Simulation summary

| Crystal | Space group | Method | Result |
|---|---|---|---|
| rock-salt lutetium monosulfide | - | PBEsol | phonon-limited resistivity at 300 K 19.6 μΩ cm |
| Ti3PO2 | P-3m1, trigonal | r2SCAN | density 4.91 g/cm³; energy above competing phases 360 meV/atom; cohesive energy 5.81 eV/atom; states at Fermi level 0.49 per eV per atom |